Computed values

Zr2Ni2InBi (I-42d), at 600 K; r²SCAN; 50% quantile of the κL-weighted phonon frequency distribution: 63 1/cm; 90% quantile of the κL-weighted phonon frequency distribution: 131 1/cm
Ti₃Co₂₀B₆ (Fm3̄m, No. 225); r²SCAN; phonon cutoff frequency: 587 1/cm; DOS-weighted average phonon frequency ωav: 288 1/cm; Debye temperature from the mean phonon frequency: 552 K; largest gap in the phonon spectrum: 118 1/cm; ZPVE: 53.5 meV/atom; cv at 298 K: 0.438 J/g·K
YZrF₇ (P2₁, No. 4), n-type carriers; HSE06 + spin-orbit coupling; peak thermoelectric power factor per relaxation time at room temperature: 9.0 ×10¹⁰ W/(m K² s); peak thermoelectric power factor per relaxation time at 600 K: 11 ×10¹⁰ W/(m K² s); peak thermoelectric power factor per relaxation time at 900 K: 9.9 ×10¹⁰ W/(m K² s)
ZrSn₂O₆ (P3̄1m, No. 162); r²SCAN; frequency of the highest polar LO mode: 712 1/cm
AgAlSnSe₄ (I4̄, No. 82), temperature: 600 K; r2SCAN+rVV10; median phonon MFP for thermal transport: 26 nm; median speed of heat-carrying phonons: 1.6 km/s; thermal-conductivity-weighted median phonon lifetime: 14 ps
LaAlMoO₆ (P312, No. 149); r²SCAN (remark: has imaginary modes); most negative phonon frequency: -40 1/cm; phonon cutoff frequency: 798 1/cm
Cs2S2O8 (P21/c), electrons; HSE06 + spin-orbit coupling (remark: The electrons are so heavy that they may hop rather than move in bands, which the calculation assumes); S (900 K, doping 1e+18 cm⁻³): -784 uV/K; S (900 K, doping 1e+19 cm⁻³): -586 uV/K; S (900 K, doping 1e+20 cm⁻³): -386 uV/K; S (900 K, doping 1e+21 cm⁻³): -179 uV/K
Ag₂Mn₂AlS₆ (C2/m, No. 12), temperature: 300 K; r²SCAN; 50% quantile of the κL-weighted phonon frequency distribution: 126 1/cm; 90% quantile of the κL-weighted phonon frequency distribution: 251 1/cm